First-principles data

Within transition-state theory on optB88-vdW//r2SCAN+rVV10, the reaction [C4H11O3P]* + Ru(tmm)(CO)3 → [C4H11O3P]Ru(tmm)(CO)2* + CO (Ru(tmm)(CO)3 = tricarbonyl(trimethylenemethane)ruthenium) at a full inhibitor layer of butylphosphonic acid (bound by BuPO3H2 + OH* → PC4H10O3* + H2O; 3.8 per nm²) on disordered RuO2 adlayer on Ru(0001) with surface OH coverage of 3.8 per nm² (model of native RuOx on Ru) (surface cell area 1.57 nm², p = 10 Pa) (remark: not checked against measurements; its electronic state is in doubt; one patch of a glass that a learned potential made; with estimated vibrations) is found to have a log10 of the net rate per site in s⁻¹ at 150 °C, for this reaction in the absence of competing ones of -13.6, a log10 of the net rate per site in s⁻¹ at 250 °C, for this reaction in the absence of competing ones of -11.2 and a log10 of the net rate per site in s⁻¹ at 350 °C, for this reaction in the absence of competing ones of -9.5.

Within rev-vdW-DF2//r2SCAN+rVV10, the reaction Ru(C5H5)* + H2 → RuH(C5H5)* + H* (with that H on an atom that held the fragment) on β-Si3N4(0001) with 6.0 OH and 6.0 NH per nm², carrying the product of O-H* + RuCp2 → O-Ru(C5H5)* + CpH (1.50 nm² of surface per supercell) (remark: not checked against measurements; the slab has a lower form) is found to have a reaction energy from the separated reactants to the adsorbed products, with the surface annealed of -0.04 eV.

The reaction [C4H9S]* + WOCl4 → Cl* + [C4H9S]WOCl3 at a full inhibitor layer of butanethiol (bound by BuSH → C4H9S* + ½ H2; 6.1 per nm²) on bare W(110) (1.48 nm² cell, gas at 10 Pa) was studied in transition-state theory on r2SCAN+rVV10 (remark: not checked against measurements; from a constrained structure, not a true saddle; the adsorbed precursor is ionized, so this holds only at about one per cell; the top may be a constrained point on the way into the layer; with estimated vibrations), where its log₁₀ of the Arrhenius prefactor for the surface reaction starting from the adsorbed state, in s⁻¹, at 400 °C equals 12.2 and its log10 of the rate constant from the adsorbed state in s⁻¹ at 400 °C equals -17.2.

Within transition-state theory on HSE06-D3(BJ)//r2SCAN+rVV10, the reaction O-H* + MoCl5 → O-MoCl4* + HCl at a full inhibitor layer of acetylacetone (enol) (bound by Hacac + OH* → C5H7O2* + H2O; 3.3 per nm²) on a-HfO2 (6.7 OH/nm²) (surface cell area 1.19 nm², p = 10 Pa) (remark: not checked against measurements; from a constrained structure, not a true saddle; one patch of a glass that a learned potential made; with estimated vibrations) is found to have a log10 of the reaction probability per impingement at T = 400 °C of -5.8.

Within r2SCAN+rVV10, the reaction O-H* + Hf(NMe2)4 → O-Hf(NMe2)3* + HNMe2 (Hf(NMe2)4 = tetrakis(dimethylamido)hafnium) at a full inhibitor layer of 3-hexyne (bound by hexyne + H* → C6H11*; 2.7 per nm²), less one molecule per cell, on a-MoO3 with 4.1 OH/nm² (Mo native oxide model) (1.46 nm² of surface per supercell) (remark: not checked against measurements; a surface atom is drawn up, over an unknown barrier; one patch of a glass that a learned potential made) is found to have a reaction energy from the separated reactants to the adsorbed products of -2.13 eV and an overall energy change of reaction from isolated reactants to isolated products of -1.35 eV.

Within transition-state theory on rev-vdW-DF2//r2SCAN+rVV10, the reaction Hf(NMe2)4 → Hf(NMe2)3* + NMe2* (Hf(NMe2)4 = tetrakis(dimethylamido)hafnium) at a full inhibitor layer of CF3C2H4SH (bound by CF3C2H4SH → C3H4SF3* + ½ H2; 5.7 per nm²), less one molecule per cell, on Ru(0001) (clean surface) (surface cell area 1.57 nm², p = 10 Pa) (remark: not checked against measurements; a surface atom is drawn up, over an unknown barrier; from a constrained structure, not a true saddle; the reference layer relaxed to a lower form; with estimated vibrations) is found to have a log10 of the rate constant from the adsorbed state in s⁻¹ at 250 °C of -55.1.

Within ωB97M-V//r2SCAN+rVV10, the reaction Mo(PhEt)(PhEt·H)* + H2 → Mo(PhEt·H)(H2)* + PhEt on amorphous Al2O3 with 7.2 OH per nm², carrying the product of O-H* + Mo(PhEt)2 → O-Mo(PhEt)(PhEt·H)* (2.22 nm² cell) (remark: not checked against measurements; one patch of a glass that a learned potential made; the slab has a lower form) is found to have an overall energy change of reaction from isolated reactants to isolated products of 2.27 eV.

Within rev-vdW-DF2//r2SCAN+rVV10, the reaction C3H9Si* + H2 → C3H10Si + H* at a full inhibitor layer of (dimethylamino)trimethylsilane (bound by SiMe3(NMe2) + H* → SiC3H9* + C2H7N; 2.8 per nm²) on wurtzite CoO(0001) with 5.7 bridging OH per nm² (a model of cobalt's native oxide) (1.40 nm² cell) (remark: r2SCAN+rVV10 missed its lab check on layers' densities and losses; this method nearly closes the oxide's gap) is found to have a ΔE‡ relative to the separated reactants of 1.35 eV, a greatest barrier out of a local minimum on the reaction path of 1.15 eV, a reaction energy from the separated reactants to the adsorbed products of 0.90 eV, an overall energy change of reaction from isolated reactants to isolated products of 1.49 eV and an energy of desorption of the volatile product of 0.60 eV.

H2O adsorbed on a full inhibitor layer of 3-hexyne (bound by hexyne → C6H9* + ½ H2; 3.4 per nm²) on Co(0001) (clean surface) (surface cell area 1.47 nm², p = 10 Pa) was studied in transition-state theory on r2SCAN+rVV10 (remark: this method missed its lab check on layers' densities and losses), where its log10 of the equilibrium fractional coverage of the molecular (non-dissociated) precursor state at 250 °C, ignoring its reactions equals -7.6.

The reaction Mo(CO)6 → Mo(CO)5* + CO* at a full inhibitor layer of acetic acid (bound by AcOH → C2H3O2* + ½ H2; 5.6 per nm²) on TiN(100) (clean surface) (1.78 nm² of surface per supercell) was studied in r2SCAN+rVV10, where its q_Bader of the reacting Ti atom at the transition state equals 2.00 e, its q_Bader of the reacting Mo atom at the transition state equals 1.38 e and its q_Bader of the reacting C atom at the transition state equals 1.17 e.

H2 adsorbed on amorphous WO3 with 4.1 OH per nm² (a model of tungsten's native oxide), carrying the product of O-H* + Ru(EtCp)(NC4H4) → O-Ru(EtCp)* + pyrrole (1.46 nm² of surface per supercell) was studied in r2SCAN+rVV10 (remark: includes a rearrangement of the surface; one patch of a glass that a learned potential made; the reference surface relaxed to a lower form), where its d(H_ads–Ru_surf), shortest equals 1.75 Å, its Δd/d_0 of the molecule's most elongated H-H bond upon adsorption equals 15 % and its q_Bader of the adsorbed molecule equals -0.03 e.

Within transition-state theory on optB88-vdW//r2SCAN+rVV10, the reaction Si(nPr)(OMe)3 → Si(nPr)(OMe)2* + OMe* (with one of the surface's OH pulled off it and onto the Si; Si(nPr)(OMe)3 = trimethoxy(propyl)silane) on hydroxylated monoclinic ZrO2(-111), with 4.5 bridging OH per nm² (1.33 nm² cell, gas at 10 Pa) (remark: r2SCAN+rVV10 missed its lab check on sticking probabilities; a higher saddle may lie on the way; includes a rearrangement of the surface; with estimated vibrations) is found to have a log10 of the rate constant from the adsorbed state in s⁻¹ at 250 °C of 6.8.

The reaction Si-H* + RuCp2 → Si-Ru(C5H5)* + CpH (RuCp2 = bis(cyclopentadienyl)ruthenium) on Si(110) covered by a monolayer of hydrogen (one atom bound to each uppermost Si) (1.25 nm² of surface per supercell) was studied in rev-vdW-DF2//r2SCAN+rVV10 (remark: not checked against measurements; other bonds change too), where its overall energy change of reaction from isolated reactants to isolated products equals 0.93 eV.

Within transition-state theory on optB88-vdW//r2SCAN+rVV10, the reaction N-H* + MoF6 → N-MoF5* + HF on θ-TaN(0001) (full NH layer at the lattice positions of the next N) (surface cell area 0.89 nm², p = 10 Pa) (remark: r2SCAN+rVV10 missed its lab check on sticking probabilities; includes a rearrangement of the surface; its electronic state is in doubt) is found to have an Arrhenius activation energy at 250 °C, relative to the adsorbed state of 1.44 eV and a log10 of the rate constant from the adsorbed state in s⁻¹ at 250 °C of -2.4.

The reaction MoCl5 → MoCl4* + Cl* at a full inhibitor layer of octylphosphonic acid (bound by OctPO3H2 → PC8H18O3* + ½ H2; 5.9 per nm²) on Mo(110) (clean surface) (1.54 nm² of surface per supercell) was studied in optB88-vdW//r2SCAN+rVV10 (remark: not checked against measurements; from a constrained structure, not a true saddle), where its ΔE‡ relative to the separated reactants equals 7.40 eV.

The reaction Si-H* + Hf(NEtMe)4 → Si-NEtMe* + HfH(NEtMe)3 (Hf(NEtMe)4 = tetrakis(ethylmethylamido)hafnium) on α-cristobalite SiO2(101) with 4.9 Si-H per nm² (1.63 nm² cell) was studied in r2SCAN+rVV10, where its bond distance of the new Si-N bond in the final state equals 1.69 Å.

Within transition-state theory on rev-vdW-DF2//r2SCAN+rVV10, the reaction HfCl4 → HfCl3* + Cl* at a full inhibitor layer of CF3C2H4SH (bound by CF3C2H4SH → C3H4SF3* + ½ H2; 6.1 per nm²), less one molecule per cell, on Cu(111) (clean surface) (surface cell area 1.48 nm², p = 10 Pa) (remark: not checked against measurements; the inhibitors move aside, over an unknown barrier; the product can fall back, so it assumes a further step that takes 1 s; the reference layer relaxed to a lower form; the top may be a constrained point on the way into the layer; with estimated vibrations) is found to have a log10 of the net rate per site in s⁻¹ at 150 °C, for this reaction in the absence of competing ones of -27.7, a log10 of the net rate per site in s⁻¹ at 250 °C, for this reaction in the absence of competing ones of -24.7 and a log10 of the net rate per site in s⁻¹ at 350 °C, for this reaction in the absence of competing ones of -22.7.

Within transition-state theory on rev-vdW-DF2//r2SCAN+rVV10, the reaction Si-H* + Hf(NEtMe)4 → Si-NEtMe* + HfH(NEtMe)3 (Hf(NEtMe)4 = tetrakis(ethylmethylamido)hafnium) on 4H-SiC(0001), with one H on each top Si atom (1.56 nm² cell, gas at 10 Pa) (remark: this method missed its lab check on sticking probabilities; a lower path may exist; on the hexagonally stacked one of this polytype's two terraces; with estimated vibrations) is found to have a log10 of the rate constant from the adsorbed state in s⁻¹ at 250 °C of -16.2.

Within r2SCAN+rVV10, H2 adsorbed on amorphous TiO2 (4.1 OH nm⁻²) after the ligand exchange O-H* + RuCpEt(CO)2 → O-Ru(C5H5)(CO)2* + C2H6 (1.46 nm² of surface per supercell) (remark: one patch of a glass that a learned potential made) is found to have a dipole moment change per cell upon adsorption (positive end outward = positive) of -0.03 e Å, a ZPE correction to the adsorption energy of 0.06 eV and an entropy change upon adsorption within the harmonic approximation, T = 250 °C, p = 1 bar of -80 J/(mol K).